Calculated properties

orthorhombic IrAsTe in Pmn2$_1$ | rev-vdW-DF2 | V/N 21.4 A^3/atom
orthorhombic Ti$_3$TaO$_7$ in C222$_1$ | r²SCAN (remark: doubtful) | V/N 10.7 A^3/atom
GeSi7 in Cmm2 | GFN1-xTB (tight binding) | V/N 23.4 A^3/atom
trigonal NbSn$_3$S$_2$Se$_6$ in P3m1 | r²SCAN+D3(BJ) | V/N 24.0 A^3/atom
RbLiWO4 in I-4, -2.4% uniaxial strain along [001] | r²SCAN0 | V/N 18.2 A^3/atom
hexagonal YNiCu in P$\bar{6}$m2 | r²SCAN | V/N 17.6 A^3/atom
Ga4P2AsSb in P3m1 | HSE06 | V/N 23.0 A^3/atom
WZrSi2 in Imm2 | rMS-RPBEl | V/N 16.4 A^3/atom
rhombohedral Bi$_2$S$_2$Se in R$\bar{3}$m, uniaxial [1$\bar{1}$00] strain of -0.8% | rev-vdW-DF2 | V/N 27.4 A^3/atom
V5Ni in P2/m, +0.5% biaxial strain in the (001) plane | HISS | V/N 12.5 A^3/atom
Sr4SbPBr2 in I-4m2 | PBEsol | V/N 32.7 A^3/atom
hexagonal Sc$_2$Si in P$\bar{6}$2m | PBEsol | V/N 19.6 A^3/atom
orthorhombic Ni$_5$Al$_3$ in Cmmm, under biaxial strain of +1% in the (100) plane | EAM (force field) | V/N 11.2 A^3/atom
rhombohedral Na$_3$HgF$_6$ in R3, at a pressure of 4 GPa | r²SCAN | V/N 13.2 A^3/atom
CdN6 in C2 | PBEsol | V/N 14.7 A^3/atom
hexagonal Ga$_3$BN$_4$ in P6$_3$mc | r²SCAN | V/N 9.8 A^3/atom
tetragonal Hg$_2$STe in P$\bar{4}$m2 | r²SCAN | V/N 30.6 A^3/atom
CaYCuAg in F-43m | OFR2 | V/N 22.0 A^3/atom
trigonal SrCa$_2$O$_3$ in P$\bar{3}$m1, at a pressure of 3 GPa | rigid-ion Morse (force field) | V/N 14.3 A^3/atom
cubic PdSi$_2$ in Fm$\bar{3}$m | PBEsol | V/N 15.9 A^3/atom
monoclinic MgZnCd$_2$TeSe$_3$ in Cm | r²SCAN | V/N 28.2 A^3/atom
rhombohedral Cs$_3$NbSeTe$_3$ in R3m | PBEsol | V/N 44.8 A^3/atom
orthorhombic FrTl$_2$NbSe$_2$S$_2$ in Fmm2 | PET-MAD-S 1.6 (machine-learned potential) | V/N 33.7 A^3/atom
hexagonal Dy$_2$Ni$_2$Te in P$\bar{6}$m2 | PBEsol | V/N 21.7 A^3/atom